DFT results

[HSEsol] Zr5Cu2Al intermetallic in I4/mmm, tetragonal, (100) slab, t_film = 4.3 Å: electron work function = 3.5 eV
[DFT-HSE06] Cl9Cs5Nb2S4 in Immm, orthorhombic, substitutional Mo impurity at the Nb site, 1 out of 4: lattice parameter along the a axis = 7.406 Å, lattice constant b = 10.57 Å, unit-cell parameter c = 16.45 Å, average nearest-neighbor distance at the 9-coordinate dopant site = 2.562 Å, relative change in volume per atom = -0.319 %
[DFT-HSE06] Ag3ZrSe4 (silver zirconium selenide) in Fmm2, orthorhombic: DOS within ~0.4 eV of EF = 0.565 states/eV per atom
[DFT-HSE06] Be2CdSe3 in Fdd2: calculated band gap Eg = 3.4 eV
[MS-PBEl] GeO4Ti in Cmmm, orthorhombic, neutral interstitial H, 24-atom host supercell (remark: doubtful): total magnetic moment per cell = 0.001 Bohr magnetons, maximum spin magnetic moment on a single atom = 0.001 Bohr magnetons
[r²SCAN+D3(BJ)] TaNb2WS8 (tantalum niobium tungsten sulfide) in Imm2, orthorhombic, neutral Ta antisite on the Nb site, 24-atom host supercell: average outward displacement of the defect's nearest neighbors = -0.010 Å, largest host-atom relaxation distance = 0.066 Å
[HISS] Ag4Al3 intermetallic in Cm, monoclinic, (010) slab, t_film = 4.4 Å: electron work function = 4.5 eV
[DFT-PBEsol] Pd3Cu3In2 intermetallic in Pmmm, orthorhombic, substitutional Sn impurity at the In site, 1 out of 8: substitution energy E_sub = 0.0 eV
[optB86b-vdW] Sb3Se2Te2 in C2/m, monoclinic, substitutional S impurity at the Te site, dopant: S, 12.5% (remark: doubtful: the cells may differ in a second way, such as a distortion that only some of them made, so their differences needn't come from the stated change): DOS within ~0.4 eV of EF = 0.335 states/eV per atom
[DFT-HSE06] CuGeLa3S7 in P6_3, hexagonal, substitutional Cd impurity at the Cu site, 1 out of 4: calculated maximum gap around the Fermi energy = 2.714 eV, calculated electronic gap between occupied and empty levels = 0.000 eV [measured: undoped CuGeLa3S7 (hexagonal, P63): band gap 2.57 eV (approximate)]
[DFT-r2SCAN] Zr5NbB5 (zirconium niobium boride) in C2/m, monoclinic: DOS within ~0.4 eV of EF = 0.468 states/eV per atom
[PET-OMat-S (machine-learned potential)] PtCo3Ni in Cm: Hill-averaged shear modulus GH = 99.14 GPa, polycrystalline Young's modulus (Hill) = 256.3 GPa, ν (Hill average) = 0.293, polycrystalline longitudinal elastic wave velocity vl = 5.348 km/s, transverse elastic wave velocity in the polycrystal = 2.896 km/s, θD from the mean sound velocity = 419.1 K